Ge(100)-(2×1) with H-Ge-Ge-H surface dimers (one H per dimer atom), reaction AsH3 → AsH2* + H*, 1.28 nm² surface unit cell, gas-phase pressure of 10 Pa | transition-state theory on optB88-vdW//r2SCAN+rVV10 (remark: r2SCAN+rVV10 missed its lab check on sticking probabilities; the product can fall back, so it assumes a further step that takes 1 s; with estimated vibrations) | log10 of the net turnover frequency in s⁻¹ at 150 °C, neglecting competing reactions: -17.8 | log10 of the net turnover frequency in s⁻¹ at 250 °C, neglecting competing reactions: -15.4 | log10 of the net turnover frequency in s⁻¹ at 350 °C, neglecting competing reactions: -14.9 | log10 of the net turnover frequency in s⁻¹ at 450 °C, neglecting competing reactions: -14.6
amorphous HfO₂ surface with an OH density of 6.7 nm⁻², reaction [C6H6N]* + HfCpCl3 → Cl* + [C6H6N]Hf(C5H5)Cl2 (HfCpCl3 = trichloro(cyclopentadienyl)hafnium) at a full inhibitor layer of aniline (bound by aniline + OH* → C6H6N* + H2O; 4.2 per nm²), less one molecule per cell,, 1.19 nm² surface unit cell, gas-phase pressure of 10 Pa | transition-state theory on optB88-vdW//r2SCAN+rVV10 (remark: not checked against measurements; from a constrained structure, not a true saddle; one patch of a glass that a learned potential made; with estimated vibrations) | log10 of the net turnover frequency in s⁻¹ at 150 °C, neglecting competing reactions: -1.7 | log10 of the net turnover frequency in s⁻¹ at 250 °C, neglecting competing reactions: -1.8 | log10 of the net turnover frequency in s⁻¹ at 350 °C, neglecting competing reactions: -1.8
bare TiN(100) surface, reaction Ru(tmm)(CO)3 → Ru(tmm)(CO)2* + CO* (Ru(tmm)(CO)3 = tricarbonyl(trimethylenemethane)ruthenium) at a full inhibitor layer of 1-octanethiol (bound by OctSH → C8H17S* + ½ H2; 5.6 per nm²), less one molecule per cell,, 1.78 nm² surface unit cell, gas-phase pressure of 10 Pa | transition-state theory on r2SCAN+rVV10 (remark: not checked against measurements; a higher saddle may lie on the way; from a constrained structure, not a true saddle; the reference layer relaxed to a lower form; with estimated vibrations) | log10 of the reverse rate constant in s⁻¹ at 250 °C: 6.9
amorphous SiO₂ surface with an OH density of 4.1 nm⁻², reaction O-H* + Ta(NtBu)(NMe2)3 → O-Ta(NHtBu)(NMe2)3* (Ta(NtBu)(NMe2)3 = (tert-butylimido)tris(dimethylamido)tantalum) at a full inhibitor layer of (dimethylamino)trimethylsilane (bound by SiMe3(NMe2) + H* → SiC3H9* + C2H7N; 2.8 per nm²), in-plane cell area 1.45 nm² | r2SCAN+rVV10 (remark: not checked against measurements; one patch of a glass that a learned potential made; the slab has a lower form) | TS energy relative to separated reactants: 1.64 eV | barrier height measured from the adsorbed state: 2.31 eV | reaction energy from the separated reactants to the adsorbed products: 1.03 eV
Ru(0001) (clean surface), H2O adsorbed on a full inhibitor layer of pivalic acid (bound by tBuCOOH → C5H9O2* + ½ H2; 3.8 per nm²), in-plane cell area 1.57 nm² | rev-vdW-DF2//r2SCAN+rVV10 (remark: r2SCAN+rVV10 missed its lab check on layers' densities and losses) | molecular adsorption energy, E(surface + molecule) − E(surface) − E(molecule): -0.90 eV
W(110) (clean surface), reaction SiH(NMe2)3 → Si(NMe2)3* + H* (SiH(NMe2)3 = tris(dimethylamino)silane) at a full inhibitor layer of butanethiol (bound by BuSH → C4H9S* + ½ H2; 6.1 per nm²), less one molecule per cell,, 1.48 nm² surface unit cell, gas-phase pressure of 10 Pa | transition-state theory on rev-vdW-DF2//r2SCAN+rVV10 (remark: not checked against measurements; from a constrained structure, not a true saddle; the final products' energy is unknown; the inhibitors move aside, over an unknown barrier; the reference layer relaxed to a lower form; with estimated vibrations) | log10 of the net turnover frequency in s⁻¹ at 150 °C, neglecting competing reactions: -48.8 | log10 of the net turnover frequency in s⁻¹ at 250 °C, neglecting competing reactions: -40.2 | log10 of the net turnover frequency in s⁻¹ at 350 °C, neglecting competing reactions: -34.4
Cu(111) (clean surface), reaction [C3H3N2]* + Ru(tmm)(CO)3 → [C3H3N2]Ru(tmm)(CO)2* + CO (Ru(tmm)(CO)3 = tricarbonyl(trimethylenemethane)ruthenium) at a full inhibitor layer of imidazole (bound by imidazole → C3H3N2* + ½ H2; 6.1 per nm²), less one molecule per cell,, 1.48 nm² surface unit cell, gas-phase pressure of 10 Pa | transition-state theory on rev-vdW-DF2//r2SCAN+rVV10 (remark: not checked against measurements; the separated products may be too high; with estimated vibrations) | −k_B d ln k_des/d(1/T) of the gaseous product at 250 °C: 0.83 eV | log10 k in s⁻¹ for the product desorption step at 250 °C: 6.5
bare NiSi(010), in the setting Pnma, whose b is the shortest axis, reaction [C4H9S]* + MoO2Cl2 → Cl* + [C4H9S]MoO2Cl at a full inhibitor layer of butanethiol (bound by BuSH → C4H9S* + H*; 4.4 per nm²), less one molecule per cell,, 1.13 nm² cell, gas at 10 Pa | transition-state theory on rev-vdW-DF2//r2SCAN+rVV10 (remark: not checked against measurements; the reference layer relaxed to a lower form; the slab has a lower form; with estimated vibrations) | base-10 logarithm of the reactive sticking coefficient, 400 °C: -2.5
bare TaN(100) (cubic, distorted), reaction Hf(NMe2)4 → Hf(NMe2)3* + NMe2* (Hf(NMe2)4 = tetrakis(dimethylamido)hafnium), 1.54 nm² surface unit cell, gas-phase pressure of 10 Pa | transition-state theory on optB88-vdW//r2SCAN+rVV10 (remark: r2SCAN+rVV10 missed its lab check on sticking probabilities; a structure isn't fully relaxed; includes a rearrangement of the surface; its electronic state is in doubt; the ideal slab's distortion is peculiar to this cell; the product can fall back, so it assumes a further step that takes 1 s; with estimated vibrations) | log10 of the net turnover frequency in s⁻¹ at 150 °C, neglecting competing reactions: 0.1 | log10 of the net turnover frequency in s⁻¹ at 250 °C, neglecting competing reactions: -0.3 | log10 of the net turnover frequency in s⁻¹ at 350 °C, neglecting competing reactions: -0.6 | log10 of the net turnover frequency in s⁻¹ at 450 °C, neglecting competing reactions: -0.8
a-Al₂O₃ surface covered with fluorine at 7.2 atoms/nm², reaction F* + Hf(NEtMe)4 → NEtMe* + HfF(NEtMe)3 (Hf(NEtMe)4 = tetrakis(ethylmethylamido)hafnium), 2.22 nm² surface unit cell, gas-phase pressure of 10 Pa | transition-state theory on HSE06-D3(BJ)//r2SCAN+rVV10 (remark: r2SCAN+rVV10 missed its lab check on sticking probabilities; a lower path may exist; includes a rearrangement of the surface; one patch of a glass that a learned potential made; the saddle may be that of another motion; the slab has a lower form; with estimated vibrations) | log10 of the net turnover frequency in s⁻¹ at 150 °C, neglecting competing reactions: -18.0 | log10 of the net turnover frequency in s⁻¹ at 250 °C, neglecting competing reactions: -12.1 | log10 of the net turnover frequency in s⁻¹ at 350 °C, neglecting competing reactions: -8.1 | log10 of the net turnover frequency in s⁻¹ at 450 °C, neglecting competing reactions: -6.2
Co(0001) (clean surface), reaction Ru(EtCp)2 → Ru(EtCp)* + EtCp* (Ru(EtCp)2 = bis(ethylcyclopentadienyl)ruthenium) at a full inhibitor layer of trimethoxy(propyl)silane (bound by Si(nPr)(OMe)3 → SiC6H15O3* + ½ H2; 1.4 per nm²), 1.47 nm² surface unit cell, gas-phase pressure of 10 Pa | transition-state theory on r2SCAN+rVV10 (remark: not checked against measurements; from a constrained structure, not a true saddle; the product can fall back, so it assumes a further step that takes 1 s; with estimated vibrations) | log10 of the net turnover frequency in s⁻¹ at 150 °C, neglecting competing reactions: -2.6 | log10 of the net turnover frequency in s⁻¹ at 250 °C, neglecting competing reactions: -4.4 | log10 of the net turnover frequency in s⁻¹ at 350 °C, neglecting competing reactions: -5.8
a-Si₃N₄ slab terminated by NH₂ (4.3 nm⁻²) and NH (4.3 nm⁻²), reaction N-H* + Ir(acac)3 → N-Ir(acac)2* + Hacac (Ir(acac)3 = tris(acetylacetonato)iridium), in-plane cell area 2.33 nm² | r2SCAN+rVV10 (remark: not checked against measurements; its edge-sharing tetrahedra may be unusually reactive; one patch of a glass that a learned potential made; the slab has a lower form) | reaction energy from the separated reactants to the adsorbed products: -0.24 eV | ΔE_rxn (separated reactants → separated products): 1.17 eV | gaseous product desorption energy: 1.41 eV
Mo(110) (clean surface), reaction C4H10N* → C4H9* + HN* at a full inhibitor layer of butylamine (bound by BuNH2 → C4H10N* + ½ H2; 5.9 per nm²), in-plane cell area 1.54 nm² | transition-state theory on rev-vdW-DF2//r2SCAN+rVV10 (remark: r2SCAN+rVV10 missed its lab check on layers' densities and losses; the products may lie far above their lowest places; the top and products are at different molecules of the layer; with estimated vibrations) | log10 of the reverse rate constant in s⁻¹ at 250 °C: -3.4
amorphous Si₂N₂O functionalized with NH₂ at 1.7/nm², OH at 3.4/nm² and NH at 3.4/nm², reaction N-H* + Hf(NMe2)4 → N-Hf(NMe2)3* + HNMe2 (Hf(NMe2)4 = tetrakis(dimethylamido)hafnium) at a full inhibitor layer of (dimethylamino)trimethylsilane (bound by SiMe3(NMe2) + H* → SiC3H9* + C2H7N; 2.5 per nm²), less one molecule per cell,, in-plane cell area 1.18 nm² | optB88-vdW//r2SCAN+rVV10 (remark: not checked against measurements; its edge-sharing tetrahedra may be unusually reactive; one patch of a glass that a learned potential made; the slab has a lower form) | TS energy relative to separated reactants: 0.25 eV | barrier height measured from the adsorbed state: 1.38 eV | ΔE_TS, inhibited minus uninhibited surface, each at its best site: 1.46 eV | reaction energy from the separated reactants to the adsorbed products: -0.33 eV | ΔE_rxn (separated reactants → separated products): -0.53 eV